Simulation summary

- MoIr$_3$/Ga$_2$AsSb (001) Schottky junction: r²SCAN with HSE06 band edges (remark: this method failed its lab check) Schottky barrier Φ$_n$ 0.11 eV, Schottky barrier Φ$_p$ 0.30 eV
- GaN with an a-Si$_{0.8}$Nb$_{0.2}$O$_{1.8}$N$_{0.2}$ overlayer: dielectric-dependent PBE0 (remark: a learned potential made the glass) calculated E$_g$,ins 6.385 eV
- substitutional Pt on the W site at the WSi$_2$(110)/Si(111) interface, 1.95 × 10¹⁴ atoms per square centimeter: HSE06 hybrid DFT (remark: another sort of site lies lower; a lone dopant may differ; an idealized interface; the same calculation in r2SCAN failed its lab check) change in n-type Schottky barrier height (doped − undoped) -0.01 eV
- F-43m AlP(110) on I-42d ZnGeAs2(110): r²SCAN+rVV10 work of separation 1.91 J m⁻², minimum film–substrate interatomic distance 2.34 Å, interface dipole -0.06 eV
- In0.9375Ga0.0625As/GaSb on GaSb(001): HSE06+SOC CBM of the second layer relative to the first layer 0.885 eV, VBM of the first layer relative to the second layer -0.537 eV, calculated band gap E$_g$ of the first layer 0.241 eV, calculated band gap E$_g$ of the second layer 0.589 eV
- CuAlSe$_2$ (110) [I-42d] on a Ga$_2$AsP (100) [P-4m2] [zincblende (110)] substrate: r²SCAN+rVV10 work of separation 1.56 J m⁻², minimum film–substrate interatomic distance 2.21 Å, interface dipole 0.10 eV
- I41md TaP(001) on P-4m2 InGaP2(100) [zincblende (110)]: r²SCAN+rVV10 with HSE06 band edges (remark: this method failed a lab check: a barrier's change between two metals on one substrate) Schottky barrier Φ$_n$ 1.07 eV, Schottky barrier Φ$_p$ 0.71 eV
- BaHCl (001) [P4/nmm] on a BaHI (001) [P4/nmm] substrate: r²SCAN+rVV10 work of separation 0.16 J m⁻², shortest distance across the interface 3.60 Å, interface dipole -0.05 eV
- P63/mmc Co(0001) on F-43m CdS(110): r²SCAN+rVV10 with HSE06 band edges (remark: this method failed a lab check: a barrier's change between two metals on one substrate) Schottky barrier Φ$_n$ -0.17 eV, Schottky barrier Φ$_p$ 2.28 eV
- GaAs$_{1-x}$Sb$_x$ (x = 0.875)/GaSb heterojunction on a (001) InP$_{0.75}$Sb$_{0.25}$ substrate: HSE06+SOC CBM of the second layer relative to the first layer 0.168 eV, VBM of the first layer relative to the second layer -0.098 eV, calculated band gap E$_g$ of the first layer 0.576 eV, calculated band gap E$_g$ of the second layer 0.646 eV
- LaAlO$_3$ (110) [Pm-3m] on a TiN (100) [Fm-3m] substrate: r²SCAN+rVV10 (remark: an idealized interface; this method failed its lab check) reciprocal of the frozen-ion interface capacitance per unit area 0.2 m²/F, clamped-ion EOT penalty 0.1 Å
- InGaSb$_2$ (100) [P-4m2] [zincblende (110)]/CdTe (110) [F-43m] heterostructure: r²SCAN+rVV10 with dielectric-dependent hybrid r²SCAN band edges (remark: not checked against measurements) VBM of the film relative to the substrate 0.94 eV, CBM of the film relative to the substrate -0.62 eV
- Sb$_2$Te$_2$Se (0001) [R-3m] on a CaF$_2$ (111) [Fm-3m] substrate: r²SCAN+rVV10 work of separation 0.21 J m⁻², shortest distance across the interface 3.16 Å, interface dipole 0.16 eV
- Ba/GaSb (100) Schottky junction: r2SCAN meta-GGA interface energy per unit area -3.02 J m⁻²
- interface of Al(001) on GaAs(001), ending in As: HSE06 hybrid DFT (remark: an idealized interface; the same calculation in r2SCAN failed its lab check on Si and Ge) n-type Schottky barrier height 0.69 eV, hole Schottky barrier height 0.66 eV
- MnO$_2$ (101) [P4$_2$/mnm] on a MnTiO$_3$ (0001) [R-3] substrate: r²SCAN+rVV10 work of separation 1.52 J m⁻², shortest distance across the interface 1.88 Å, interface dipole 2.04 eV